DFT results

An O-site vacancy (V_O) in BaW2TeO9 (P21) (Wyckoff position 2a (0.21, 0.68, 0.06)) was studied in DFT-HSE06, where its (0/2+) transition level above the valence band equals 3.38 eV and its (0/2+) transition level below the conduction band equals 1.23 eV. Within r²SCAN with HSE06 band edges, substitutional Mg on the Ga site (Mg_Ga) in ordered CuGa0.5Al0.5SeS (C2) is found to have a (-/0) acceptor level above the valence band of 0.10 eV and a (-/0) acceptor level below the conduction band of 2.07 eV.